First-principles data

| Compound | Case | Method | Remark | NQCC C_Q for ¹⁷O [MHz] |
|---|---|---|---|---|
| amorphous InGaZnO4 (cooled at 270 K/ps) | O atom (bonded to 1 In and 2 Ga at 1.84 to 2.12 Å), defect-free, quenched sample 4 | r2SCAN with semicore states | such values missed their lab check; a learned potential made the glass | 5.10 |